First-principles data

[transition-state theory on RPBE] single Ru adatom on a single pseudomorphic layer of Rh on Cu(111) (remark: not checked against measurements; functionals disagree on its spin; the added element's arrangement is assumed; the prefactor is assumed, and may be tenfold off): surface-diffusion hop rate per path, lowest-barrier direction, 25 °C = 2.9e+09 s⁻¹, surface-diffusion hop rate per path, lowest-barrier direction, 100 °C = 1.7e+10 s⁻¹, surface-diffusion hop rate per path, lowest-barrier direction, 250 °C = 1.4e+11 s⁻¹, surface-diffusion hop rate per path, lowest-barrier direction, 400 °C = 4.7e+11 s⁻¹